Calculated properties

Fe3Ni4 (Immm, orthorhombic)
functional: r2SCAN
bulk modulus B_0: 194 GPa

Li6B4O9 (P21/c)
functional: r2SCAN
bulk modulus B_0: 59 GPa

C4H7NO6P2S2 (P-1)
functional: r2SCAN+rVV10
bulk modulus B_0: 27 GPa

Y2NbPd9 (P4/mmm, tetragonal)
functional: r2SCAN
bulk modulus B_0: 158 GPa

ordered Mg0.5Zn0.5Se (Cm, monoclinic)
functional: r2SCAN+rVV10
bulk modulus B_0: 58 GPa

BaMg5Sn2 (Immm)
functional: r2SCAN
bulk modulus B_0: 40 GPa

V6Cr5Fe (Immm, orthorhombic)
functional: r2SCAN
bulk modulus B_0: 130 GPa

Sc2Hf3Co2 (C2/m, monoclinic)
functional: r2SCAN
bulk modulus B_0: 99 GPa

Sr2Al2O5 (Ima2, orthorhombic)
functional: r2SCAN
bulk modulus B_0: 140 GPa

YPtCuGa2 (P4/nmm, tetragonal)
functional: r2SCAN
bulk modulus B_0: 120 GPa

Ni8Sb (I4/mmm, tetragonal)
functional: r2SCAN
bulk modulus B_0: 200 GPa

CsOH (Pnma, orthorhombic)
functional: r2SCAN
bulk modulus B_0: 22 GPa

La3SiN (Pnma, orthorhombic)
functional: r2SCAN+rVV10
bulk modulus B_0: 75 GPa

ZnAlCrO4 (Imma, orthorhombic)
functional: r2SCAN+U
bulk modulus B_0: 205 GPa

Hf4GaGe (I422, tetragonal)
functional: r2SCAN
bulk modulus B_0: 134 GPa

Ca2ScPt4Ge3 (P-4m2, tetragonal)
functional: r2SCAN
bulk modulus B_0: 106 GPa

La2NbIr4Ge3 (P-4m2, tetragonal)
functional: r2SCAN
bulk modulus B_0: 163 GPa

Sr3In4 (Immm, orthorhombic)
functional: r2SCAN
bulk modulus B_0: 30 GPa

Ti2MnCu (P4/mmm)
functional: r2SCAN
bulk modulus B_0: 166 GPa

TiTa4B6 (Cmmm, orthorhombic)
functional: r2SCAN
bulk modulus B_0: 292 GPa

Zr5Al2Te2 (Cmce, orthorhombic)
functional: r2SCAN
bulk modulus B_0: 106 GPa

Hf2NbC2 (C2/c, monoclinic)
functional: r2SCAN
bulk modulus B_0: 196 GPa

Nb2Ni2Ir (P4/mbm, tetragonal)
functional: r2SCAN
bulk modulus B_0: 253 GPa

Ba4Nb2O9 (P6_3/m, hexagonal)
functional: r2SCAN
bulk modulus B_0: 81 GPa

K2LaCl5 (Pnma, orthorhombic)
functional: r2SCAN+rVV10
bulk modulus B_0: 23 GPa

ordered Sr0.75Ca0.25O (Cmmm, orthorhombic)
functional: r2SCAN
bulk modulus B_0: 98 GPa

ScCrPt6 (P4/mmm)
functional: r2SCAN
bulk modulus B_0: 225 GPa

LaPd5InP2 (P4/mmm)
functional: r2SCAN
bulk modulus B_0: 142 GPa

MoPt (Pmma)
functional: r2SCAN
bulk modulus B_0: 297 GPa

W2Rh3B5 (Imm2)
functional: r2SCAN
bulk modulus B_0: 285 GPa

BaZr(BO3)2 (R-3, rhombohedral)
functional: r2SCAN
bulk modulus B_0: 97 GPa

V3S4 (P63/m)
functional: r2SCAN
bulk modulus B_0: 58 GPa